PW91 predicts that the (001) surface of bismuth disulfide in C2/m (film thickness 13.2 Å) has a specific surface energy of 0.14 J/m2.
r2SCAN+D3(BJ)-ATM gives the (100) surface of ThCu2Si2 in I4/mmm (film thickness 6.1 Å) a specific surface energy of 1.94 J/m2.
DFT-PBE gives the (010) surface of M'-yttrium tantalate in P2/c (film thickness 5.5 Å) a specific surface energy of 0.53 J/m2.
MACE-MPA-0 (machine-learned potential) predicts that the (010) surface of indium(III) oxide in Pbcn (film thickness 8.3 Å) has a specific surface energy of 1.28 J/m2.